DFT results

## acetone adsorbed on amorphous SiO2 with 4.1 OH per nm², molecular adsorption, coverage 0.69 nm⁻²
HSE06-D3//r²SCAN+rVV10 results
remark: the same calculation in r2SCAN+rVV10 missed its lab check; one small patch, and a learned potential made the glass; the surface is metastable, as it has a lower form; at best metastable, as a reacted form is lower in r2SCAN+rVV10
adsorption energy (negative if bound): -1.21 eV

## acetic acid adsorbed on bare Si(100), with buckled dimers (p(2×2)), coverage 0.85 per nm², intact
r²SCAN+rVV10 results
remark: this method missed its lab check
adsorption energy (negative if bound): -1.60 eV